formula & space group & theory & result \\
\hline
C18H10FeN4 & P-1 & r2SCAN+rVV10 & mean Bader basin volume (Fe) 10.2 Å³; mean Bader basin volume (C) 10.2 Å³; mean Bader basin volume (N) 22.5 Å³; mean Bader basin volume (H) 6.0 Å³ \\
rhombohedral Ni$_{3}$In$_{2}$Te$_{2}$ & #166 & r2SCAN & mean Bader basin volume (Ni) 13.9 Å³; mean Bader basin volume (In) 20.1 Å³; mean Bader basin volume (Te) 26.2 Å³ \\